## Cl-passivated Si(100)-2×1 with each dimer atom bonded to one Cl, BCl3 adsorbed, 1.18 nm² cell
r²SCAN+rVV10 results
shortest boron–chlorine distance, from the molecule to the surface: 3.33 Å

## 2H-MoSe2 (P63/mmc) with Cl on 2.08% of the Se sites (6.7×10²⁰ cm⁻³), bulk layered crystal, periodic array of neutral dopants, at the undoped r2SCAN+rVV10 lattice, no spin-orbit coupling
LAK on r²SCAN+rVV10 geometries results
remark: the same calculation in HSE06 missed its lab check
electron optical mass (pristine host, rigid-band model, same carrier concentration): 0.682 m_0
unscreened ħω_p (undoped host, rigid bands, same electron concentration): 1.17 eV